DFT results

| Compound | Symmetry | System | Method | Remark | Result |
|---|---|---|---|---|---|
| Sr2NbO4 | I4/mmm | - | r2SCAN+rVV10 | - | net spin moment 0.00 μ_B/atom |
| Ac6NpO12 (0001) surface | R-3 | - | the study of a molecule's splitting in DFT (r2SCAN, on a path from the gas that only a learned potential relaxed) | on (0001) | Ea(H2O(g) dissociative adsorption, this run's XC functional) 0.00 eV |
| Ac2TlGe2 (110) surface | P4/mbm | - | RPBE | on (110), next to Ac and Ge | RPBE activation energy for N2 dissociation from the gas phase 1.43 eV; dissociative chemisorption energy of N2 with fragments on neighbouring sites at the RPBE level -0.64 eV |
| Th2N2Te | I4/mmm | - | r2SCAN+rVV10 | - | (001) surface energy (lowest-energy termination) 0.92 J/m2 |
| CaRh6GeP3 | P-6m2 | - | r²SCAN | - | heat of formation -0.87 eV per atom |
| NbBe4 | I4/mmm | - | r²SCAN | - | V/N 9.9 A^3/atom |
| ferropseudobrookite (iron dititanate) | - | - | r2SCAN+U | - | average sound velocity vm 4.47 km/s; max. P-wave velocity VP over all directions 8.68 km/s; speed of the slowest acoustic mode in its slowest direction 3.50 km/s; polycrystalline acoustic impedance 33.6 MRayl; κ_min (Cahill, 300 K) 1.32 W/mK |
| V20FeSi4C7 (010) surface | Cmm2 | - | r²SCAN | - | surface energy σ 2.82 J/m2 |
| SrPtIn4 (010) surface | Cmcm | - | r²SCAN | - | surface energy σ 0.79 J/m2 |
| BaNiZn2 | Cmcm | - | r²SCAN | - | D_calc 6.30 g/cc; signed distance to the hull of all other phases (positive above) 9 meV/atom; cohesive energy Ec 2.62 eV per atom; Fermi-level density of states 0.53 per eV per atom |
| TlBi | P21/m | (012) surface | RPBE | perhaps lowered by a distortion | surface energy σ 0.06 J/m2 |
| Sc11VW12O48 | P2/m | - | r2SCAN+U | - | shear modulus of elasticity 102 GPa; Young modulus 264 GPa |
| Ag2CuSbSe4 | I-4 | - | r2SCAN+rVV10 | - | heat of formation -0.15 eV per atom |
| Ti4AlGe7 | I-4m2 | - | r²SCAN | - | K0 119 GPa |
| Y3BiSe2 | C2/m | - | r²SCAN | - | net spin moment 0.00 μ_B/atom |
| La2Pt4Al3 | Cmce | - | r²SCAN | - | D_calc 11.02 g/cc; signed distance to the hull of all other phases (positive above) 56 meV/atom; cohesive energy Ec 5.76 eV per atom; Fermi-level density of states 0.47 per eV per atom |